DFT (r2SCAN) gives a γ-titanium aluminide(001) slab (outermost layer Al, subsurface Ti) a workfunction of 4.06 eV.
DFT (r2SCAN) predicts that the (001) surface of IrGa3 (P42/mnm) (ending in half a plane of Ga over IrGa) has a workfunction of 3.97 eV.
DFT (r2SCAN) predicts that the (101) surface of YbNi2B2C (I4/mmm) (ending in Yb over Ni) has a workfunction of 2.45 eV.
DFT (r2SCAN) gives a ThCr2Si2-type LaCo2Si2(103) slab (outermost layer Co, subsurface Si) a workfunction of 3.64 eV.
DFT (r2SCAN) predicts that the (010) surface of Zr3GaC (Cmcm) (ending in 2 Ga over 2 Zr) has a workfunction of 4.38 eV.
DFT (r2SCAN) predicts that a NdAuSn(0001) slab (P63mc) (outermost layer a half-occupied layer of Nd, subsurface Au) has a workfunction of 2.01 eV.
DFT (r2SCAN) predicts that the (111) surface of Heusler Pd2MnAl (Fm-3m) (ending in half a plane of Pd over Mn) has a workfunction of 4.14 eV.
DFT (r2SCAN) gives a cubic Laves phase ThMg2(110) slab (outermost layer Mg, subsurface ThMg) a workfunction of 3.60 eV.
DFT (r2SCAN) gives the (10-10) face of zirconium monotelluride (ZrTe) (P-6m2) (outermost layer Zr, subsurface Te) a workfunction of 3.59 eV.
DFT (r2SCAN) predicts that a MnGaAl(001) slab (P42/mmc) (outermost layer a half-occupied layer of Mn, subsurface GaAl) has a workfunction of 4.04 eV.
DFT (r2SCAN) gives a TiNbSn(001) slab (Cmcm) (outermost layer TiNbSn, subsurface TiNbSn) a workfunction of 4.26 eV.
DFT (r2SCAN) gives a PbTaS2(0001) slab (P63/mmc) (outermost layer S, subsurface Ta) a workfunction of 5.88 eV.
DFT (r2SCAN) predicts that a Ti3B2(110) slab (P4/mbm) (outermost layer a half-occupied layer of Ti, subsurface Ti) has a workfunction of 3.20 eV.
DFT (r2SCAN) gives a La4NiSn8(001) slab (Pmm2) (outermost layer Sn, subsurface La, 2 Sn, La, Sn, Sn, La and Ni) a workfunction of 3.17 eV.
r2SCAN+rVV10 predicts that the (0001) surface of La8GeAs3Se4 (R-3m) (ending in half a plane of Se over 4 La) has a workfunction of 3.95 eV.
DFT (r2SCAN) predicts that a Zr5CuBi3(0001) slab (P63/mcm) (outermost layer Zr2Cu, subsurface Zr3Bi3) has a workfunction of 3.17 eV.
DFT (r2SCAN) gives a CoAl6Si2(10-10) slab (P-62m) (outermost layer Al, subsurface Si) a workfunction of 4.06 eV.
DFT (r2SCAN) gives a NiAs-type titanium monoselenide(0001) slab (P63/mmc) (outermost layer a half-occupied layer of Se, subsurface Ti) a workfunction of 4.70 eV.
DFT (r2SCAN) gives the (001) surface of CrAl2 (Pnma) (ending in Al over Al) a workfunction of 4.05 eV.
DFT (r2SCAN) gives a Zr6Pb2O(001) slab (P4/mnc) (outermost layer Zr2Pb2, subsurface Zr4O) a workfunction of 3.66 eV.
DFT (r2SCAN) gives a MnCo(100) slab (Pm-3m) (outermost layer Co, subsurface Mn) a workfunction of 4.15 eV.
DFT (r2SCAN) gives the (101) face of magnesium tetraboride (MgB4) (Pnma) (outermost layer 2 B, subsurface B) a workfunction of 4.20 eV.
DFT (r2SCAN) gives a pyrite-type silicon diphosphide(111) slab (Pa-3) (outermost layer P, subsurface 4 Si) a workfunction of 4.54 eV.
DFT (r2SCAN) predicts that a Mn3Al2B2(001) slab (Cmmm) (outermost layer Al2B2, subsurface 3 Mn) has a workfunction of 4.69 eV.